With r²SCAN, we obtain for LiTa2N3 [Pnma] a density of 11.24 g/cm3, a formation energy with respect to competing phases of -7 meV atom⁻¹ and a cohesive energy of 6.66 eV atom⁻¹.
With r²SCAN, we obtain for Be$_2$GeO$_4$ [P-1] a density of 3.88 g/cm3, a formation energy with respect to competing phases of 31 meV atom⁻¹ and a cohesive energy of 5.73 eV atom⁻¹. Experiment gives Be2GeO4 (R-3) a density of 3.868 g/cm³.
With r2SCAN+D4, we obtain for ZrF2 [P63/mmc] a density of 5.16 g/cm3 and a formation energy with respect to competing phases of 234 meV atom⁻¹.
Calculations on K$_2$Sb$_4$O$_{11}$ [C2/m] with r²SCAN yield a density of 4.64 g/cm3, a formation energy with respect to competing phases of 0 meV atom⁻¹ and a cohesive energy of 4.20 eV atom⁻¹.